DFT results

Crystal	Space group	Method	Remark	Vickers hardness (empirical model) [GPa]	Polycrystalline longitudinal sound velocity [km/s]	Polycrystalline shear wave velocity [km/s]	Debye temperature (elastic) [K]
Al6As4SbP	C222	PBEsol	-	5.749	5.784	3.240	375.2
Al₄SbAs₃	No. 215	LDA	-	5.973	5.535	3.157	363.3
GaB₃Sb₄	No. 215	LDA	doubtful: the k-mesh, or the interpolation on it, may be too coarse	8.581	5.195	3.036	370.3
In4P3Sb	P-43m	PET-MAD-S 1.6 (machine-learned potential)	-	3.981	4.316	2.290	251.4
Al4PSbAs2	Cm	PBE	-	5.710	5.735	3.288	375.1
Al₄AsP₂Sb	No. 38	PBE	-	5.932	6.116	3.495	402.8
AlGa2B3P6	Cm	PBE	-	11.38	7.846	4.779	622.0
In2GaAl3N6	P31m	r2SCAN	-	14.17	7.622	4.220	608.1
Al6GaBP8	F-43m	PBEsol	-	7.817	7.782	4.420	546.4
InGa₂Al₃P₆	No. 8	PBEsol	-	6.812	6.461	3.631	435.5
Al₄AsP₃	No. 215	PBE	-	6.793	7.228	4.116	489.4
B₆N₃AsP₂	No. 157	GFN1-xTB (tight binding)	-	23.75	10.73	6.560	1028